gas-phase formation of NbClI4 and TiCl3I from NbI5 and TiCl4 via ligand exchange / transition-state theory with Eckart tunneling on r²SCAN-D4//ωB97X-D3(BJ) (remark: not checked against measurements; overstated, as the saddle lies below the reactants) / log10 of the bimolecular rate constant in cm³/(molecule·s) at 100 °C (high-pressure limit): -17.8 / log10 of the bimolecular rate constant in cm³/(molecule·s) at 200 °C (high-pressure limit): -17.4 / log10 of the bimolecular rate constant in cm³/(molecule·s) at 300 °C (high-pressure limit): -17.1 / log10 of the bimolecular rate constant in cm³/(molecule·s) at 400 °C (high-pressure limit): -16.9
bare Au(111) surface, ordered monolayer of the amine C4H11N (R-NH2 → RNH2*, R = butyl), 4.58 molecules per nm², 1 per cell / BEEF-vdW on rev-vdW-DF2 geometries (remark: not checked against measurements; without the herringbone reconstruction) / monolayer formation energy per molecule from the uncoated substrate and the vapor (negative values favorable): -0.44 eV / substrate work function before coating: 5.34 eV
P21/c HfO2 co-doped with 6.25% Sc on the cation sublattice and 3.12% H on the anion sublattice, stress-free, one quasi-random Hf30Sc2O62H2 cell / HSE06 on r²SCAN+rVV10 geometries (remark: not checked against measurements) / computed electronic band gap (counting any defect levels): 5.8 eV
gaseous SiCl4(NHMe2), name: tetrachloro(dimethylamine)silicon / CCSD(T)//ωB97X-D3(BJ) (remark: not checked against measurements) / ionization energy without geometry relaxation: 10.39 eV / adiabatic ionization energy (AIE) with the cation as a loose complex of fragments: 8.13 eV / adiabatic electron affinity (AEA): 0.65 eV / vertical detachment energy (VDE) of the anion: 2.16 eV
RuAl in Pm-3m, Os migration by the vacancy mechanism, on Ru's site, paired with a vacancy of Ru / r2SCAN (remark: not checked against measurements) / solute–vacancy binding energy (positive = attractive): 0.00 eV
monoclinic Al7BN8 in Cm, no. 8, Ti interstitial defect, an ordered alloy / r²SCAN with HSE06 band edges (remark: a lower state may be missing; the guest may have taken a host atom's site; less sure for a partly filled d or f shell; an unsure finite-size correction; the host's gap may be too narrow) / charge-state transition level (+4/+2) referenced to the VBM: 1.39 eV / charge-state transition level (+4/+2) under the CBM: 3.70 eV
cubic aluminum antimonide (AlSb) in F-43m, no. 216, O substituting for Sb at the Al core of a 90° Shockley partial, Burgers vector 1/6⟨112⟩, line along ⟨110⟩, glide plane (111), core structure: glide set, with the double-period reconstruction, one defect per 17.5 Å of line / r2SCAN (remark: not checked against measurements; includes the potential of a charged line, which depends on the cell) / Fermi level above the bulk VBM at which the defect at the core changes between charge states +1 and -1: 0.73 eV
amorphous InGaZnO_x (In/Ga/Zn molar ratio 2/3/1), O atom (bonded to 2 Ga and 1 Zn; 3.11 Å from the defect) at interstitial H (charge +1; as a hydroxyl; nearest metals Ga at 2.3 Å, Zn at 2.5 Å, In at 2.6 Å, Ga at 3.0 Å and In at 3.2 Å) / HSE06 on r²SCAN geometries (remark: such values missed their lab check; a learned potential made the glass) / electric quadrupole coupling constant C_Q of the O-17 nucleus: 4.93 MHz
reaction Mo(CH2CHCH2)Cp(CO)2* → Mo(cyclo[CCHCHCHCH])(CH2CHCH2)(CO)2* + H* on Mo(111) / rev-vdW-DF2 (remark: this method puts whole depositions too far uphill) / ΔE of reaction with adsorbates at infinite separation: -0.08 eV
amorphous ternary oxide containing indium and zinc in a mole ratio of 1 to 3, Zn atom (bonded to 4 O at 1.92 to 2.03 Å), defect-free, quenched sample 7 / r2SCAN (remark: such values missed their lab check; a learned potential made the glass) / nuclear quadrupole coupling constant C_Q of ⁶⁷Zn: 24.6 MHz / EFG asymmetry parameter η: 0.75
ordered Hf0.5Zr0.5O2 in P2_1, no. 4, Ba at the Zr position, an ordered alloy, with the pure elements as reservoirs / rev-vdW-DF2 with HSE06 band edges (remark: not converged with the cell's size; not checked against measurements) / defect formation energy at mid-gap: 5.26 eV / defect charge state q (EF at midgap): -2 e
gaseous GaCl(OMe), name: chloro(methoxo)gallium / binary-encounter-Bethe (BEB) theory on G0W0 levels//ωB97X-D3(BJ) (remark: not checked against measurements) / k_ion (Maxwellian electrons, kBT = 2 eV): 2.9e-16 m³/s / k_ion (Maxwellian electrons, kBT = 3 eV): 2.4e-15 m³/s / k_ion (Maxwellian electrons, kBT = 5 eV): 1.5e-14 m³/s / k_ion (Maxwellian electrons, kBT = 10 eV): 7.8e-14 m³/s
layered hexagonal AlN co-doped with 6.25 cat% Mg and 2.08 cat% Mo, held flat, stress-free, one quasi-random Al44Mg3MoN48 cell / LDA (remark: not checked against measurements) / lattice constant a: 3.295 Å / cell length c: 4.126 Å
wurtzite AlN in P63mc, B on Al's site next to a vacancy of N, net spin 0 μB at charge +3 and 1 μB at charge +2 / HSE06 (remark: such energies were too low in their lab check) / vertical emission energy for radiative electron capture at charge state +3: 2.91 eV / vertical optical ionization energy, electron to the conduction band, initial charge state +2: 5.54 eV / vertical PL energy, valence band hole captured by the defect at q = +2: 0.05 eV / vertical optical ionization energy, hole to the valence band, initial charge state +3: 2.69 eV
hydroxylated monoclinic HfO2(-111), with 2.3 terminal OH and 2.3 bridging OH per nm², W atom (in Cl5W; bonded to 5 Cl, and to O of the surface) of reacted WCl6 (split into Cl5W (on Hf and O) and Cl (on Hf)), coverage 0.76 per nm² / HSE06 ΔSCF on r²SCAN+rVV10 geometries (remark: not checked against measurements; other products may be lower; less sure, as electrons probably drifted into a level that the hole pulls down; less sure for a transition metal in a compound) / ΔEB(W 4f7/2) relative to W bound to 6 Cl in WCl6(g): -2.00 eV
added Ti atom in a-HfO2, charge 0, mean over cells' lowest sites / r2SCAN (remark: not checked against measurements; a learned potential made the glass; an electronic state is unsure; the glass settled further in some cells) / formation energy in the Ti-rich limit (bulk Ti reference): 0.59 eV / formation energy with μ_Ti set to the energy of an isolated Ti atom: -4.06 eV
bare Cu(111), Sb atom (bonded to 3 Cu of the surface) of reacted SbI3 (split into Sb (on Cu) and 3 × I (on Cu)), coverage 1.14 per nm² / r²SCAN+rVV10 (remark: other products may be lower) / distance from Sb to the nearest surface Cu atom: 2.50 Å / longest Sb–Cu(surf) bond length: 2.51 Å / perpendicular height above the outermost heavy atom of the adsorbate-free substrate: 2.0 Å
amorphous In-Ga-Zn oxide (In:Ga:Zn = 3:2:1), O atom (bonded to 2 In and 2 Zn; 3.80 Å from the defect) at an O vacancy (charge 0; the missing O was bonded to 1 In, 1 Ga and 1 Zn; nearest metals In at 1.8 Å, Ga at 2.5 Å, Zn at 2.6 Å, Zn at 2.7 Å and In at 3.3 Å) / HSE06 on r²SCAN geometries (remark: such values missed their lab check; a learned potential made the glass; it may ionize in a larger cell) / electric quadrupole coupling constant C_Q of the O-17 nucleus: -3.25 MHz
MgZnO2 (Pmc2₁) with 6.25% Cl substitution for O (2.6×10²¹ cm⁻³), ordered alloy, periodic array of neutral dopants, site beside 2 Mg and 2 Zn, at the undoped r2SCAN lattice, site symmetry m, no spin-orbit coupling / r2SCAN (remark: not checked against measurements; another form is close in energy, and other methods may prefer it) / Fermi energy measured from the bottom of the conduction band: 1.536 eV
amorphous HfOF2, ligand transfer F* + SiCl2(CH3)2 → Cl* + SiFCl(CH3)2, which hands Cl to a top Hf atom (originally bonded to 6 F), 1.39 nm² cell / r²SCAN+rVV10 (remark: not checked against measurements; one site of one small amorphous model) / adsorption energy of the reactant in the initial state, negative when bound: -0.86 eV / energy of reaction between the separated reactants and the separated products: -0.21 eV / reaction energy from the separated reactants to the adsorbed products, before desorption: -0.75 eV / ΔE_des of the gaseous product: 0.54 eV
third transition state in the aqueous cleavage of the Si-O bond of SiF3-OSi(OH)3 (a cluster model of SiO2) by water (helped by acetic acid), 3 further explicit waters, etchant at 1 mol/L, associative path; at this point: 2 H transfers / ωB97M-V/SMD//B3LYP-D4 / Wiberg bond order between the central Si and the leaving O: 0.43 / IAO atomic charge at the Si centre: 1.97 e / intrinsic atomic orbital (IAO) charge of the departing oxygen: -0.89 e
regular As-As bond with an added F atom near the Al2O3/As-terminated GaAs(001) interface, 1.0 Å into the GaAs from interface 1, the upper As-terminated (001) face of GaAs against Al2O3 / r2SCAN (remark: one site in one model; one charge is only metastable; the passivant doesn't stay bonded at the defect; the defect moves or rebonds away from this site; the same calculation in HSE06 missed its lab check) / thermodynamic charge-state transition energy (+1/0) from the valence band top of GaAs: -0.81 eV
cubic Ru in Fm-3m, no. 225, under a constant hydrostatic pressure of 8 GPa, in tension along [111], other stresses relaxed, stress and strain counted from the hydrostatic state / r2SCAN / ΔH at tensile strain ε = 1%: 2.6 meV per atom / ΔH at tensile strain ε = 2.5%: 16.0 meV per atom
bare wurtzite ZnO(10-10) surface, N atom (in C9H17N2Zr; bonded to 2 C and Zr, and to Zn of the surface; one of 2 alike) of the adsorbed product of the step ZrCp(NMe2)3 → Zr(C5H5)(NMe2)2* + NMe2*, coverage 0.75 per nm² / PBEsol ΔSCF on r²SCAN+rVV10 geometries (remark: its lab check passed, but had no case like this; the product may have lower forms) / N 1s binding energy (referenced to the vacuum level of the adsorbate-free surface, calibrated to one measured line): 403.77 eV